Formula, Case, Functional, Remark, "Core-level Hf 4f7/2 binding energy (from the vacuum level of the adsorbate-free surface, calibrated to one measured line) [eV]"
amorphous HfO2 with 6.7 F per nm², "surface Hf atom (bonded to 5 O and F, and to F of the adsorbate; 3.4 Å below the adsorbate-free surface's top heavy atom) beside intact adsorbed CHF3, coverage 0.84 per nm²", HSE06 ΔSCF on r²SCAN+rVV10 geometries, "its lab check passed, but had no case like this; one small patch, and a learned potential made the glass; the surface is metastable, as it has a lower form; its calibration, in a metal, may not carry over; less sure for a transition metal in a compound", 22.67